{"formula": "one Zr atom on free-standing monolayer 1H-MoS2 with O in place of one S of the upper face", "case": "at the transition state for passing through", "xc": "r2SCAN+rVV10", "nearest-neighbor Zr–Mo distance [angstrom]": 2.56, "deformation energy, E_def, of the 2D sheet [eV]": 8.10}